{"formula": "CsSrInI6", "sg": "P312", "xc": "vdW-DF3-opt2", "remark": "doubtful: it relaxed to a cell whose proportions differ from the given one's by over 8%", "electron effective mass m* [m_0]": 0.55}
{"formula": "Li2ZrSe3", "sg": "C2/m", "xc": "DFT-LDA", "electron effective mass m* [m_0]": 0.52}
{"formula": "Rb2SnCl4Br2", "sg": "I4/mmm", "xc": "HSE", "electron effective mass m* [m_0]": 0.45}
{"formula": "TiP2O6F2", "sg": "P-3m1", "xc": "optB88-vdW", "remark": "doubtful", "electron effective mass m* [m_0]": 1.40}
{"formula": "Pb2ScNbO6", "sg": "P4/mmm", "xc": "r²SCAN+rVV10", "remark": "doubtful", "electron effective mass m* [m_0]": 0.47}
{"formula": "MgTa2O6 (magnesium tantalate)", "sg": "C2/m", "xc": "PBEsol+U", "remark": "doubtful", "electron effective mass m* [m_0]": 1.46}
{"formula": "KNO3", "sg": "R3m", "case": "+0.5% biaxial strain in the (10-10) plane", "xc": "r²SCAN+D3(BJ)", "electron effective mass m* [m_0]": 2.89}
{"formula": "AcTlSe2", "sg": "R-3m", "xc": "r²SCAN", "remark": "doubtful", "electron effective mass m* [m_0]": 0.88}
{"formula": "WMo2STe4Se", "sg": "Cm", "xc": "r²SCAN+rVV10", "remark": "doubtful", "electron effective mass m* [m_0]": 0.64}
{"formula": "Ag3TaSe4", "sg": "P-43m", "xc": "TASK", "electron effective mass m* [m_0]": 1.52}
{"formula": "BaPdO3", "sg": "P6_3mc", "xc": "PBEsol+U", "electron effective mass m* [m_0]": 1.50}
{"formula": "NaICl2", "sg": "P63/mmc", "xc": "r²SCAN+SOC", "electron effective mass m* [m_0]": 0.64}
{"formula": "KRbTlI3", "sg": "C2/c", "xc": "SOGGA", "remark": "doubtful", "electron effective mass m* [m_0]": 0.40}
{"formula": "MgLiCuSnSe4", "sg": "I-4", "xc": "PBEsol+D3(BJ)", "electron effective mass m* [m_0]": 0.12}
{"formula": "Sc4SnO8", "sg": "C2/m", "xc": "GGA-PBEsol", "remark": "doubtful", "electron effective mass m* [m_0]": 0.95}
{"formula": "HgZn3S2Se2", "sg": "Pm", "xc": "SOGGA", "electron effective mass m* [m_0]": 0.10}
{"formula": "PbZn3Se3Te", "sg": "P3m1", "xc": "GGA-PBEsol", "electron effective mass m* [m_0]": 0.75}
{"formula": "Cd2Mg2STe3", "sg": "P3m1", "xc": "r²SCAN", "electron effective mass m* [m_0]": 0.18}
{"formula": "PbZn4SSe4", "sg": "R3m", "xc": "GGA-PBEsol", "electron effective mass m* [m_0]": 0.82}
{"formula": "Na2MoO2Te2", "sg": "C2/c", "xc": "r²SCAN", "electron effective mass m* [m_0]": 2.57}
{"formula": "W4Se5Te3", "sg": "P3m1", "xc": "BEEF-vdW", "electron effective mass m* [m_0]": 0.48}
{"formula": "Li2ThSnSe4", "sg": "P2/m", "xc": "r²SCAN", "electron effective mass m* [m_0]": 0.79}
{"formula": "BaCaPt2O6", "sg": "Amm2", "xc": "TASK", "remark": "doubtful", "electron effective mass m* [m_0]": 1.27}
{"formula": "KRbMg2Bi2", "sg": "P4mm", "xc": "r²SCAN", "electron effective mass m* [m_0]": 0.10}
{"formula": "Cs3TaO2S2", "sg": "Imm2", "xc": "EV93", "electron effective mass m* [m_0]": 0.63}
{"formula": "Pb4HgS3Se2", "sg": "R3m", "xc": "HSE03+SOC", "remark": "doubtful", "electron effective mass m* [m_0]": 0.27}
{"formula": "BaSr4N2Te2", "sg": "C2/m", "xc": "GGA-PBEsol", "remark": "doubtful", "electron effective mass m* [m_0]": 0.20}
{"formula": "Pb3Hg2SSe4", "sg": "R3m", "xc": "r²SCAN", "electron effective mass m* [m_0]": 0.10}
{"formula": "In3YSb2Se6", "sg": "Cm", "xc": "rMS-RPBEl", "remark": "doubtful", "electron effective mass m* [m_0]": 0.29}
{"formula": "NaLiCo2O4", "sg": "R-3m", "case": "1 + 1 superlattice", "xc": "GGA-PBEsol", "electron effective mass m* [m_0]": 1.26}
{"formula": "Mg5ZnTeS2Se3", "sg": "P1", "xc": "GGA-PBEsol", "electron effective mass m* [m_0]": 0.19}
{"formula": "Hg2Tl4Cl3F", "sg": "C222", "xc": "GGA-PBEsol", "remark": "doubtful", "electron effective mass m* [m_0]": 0.33}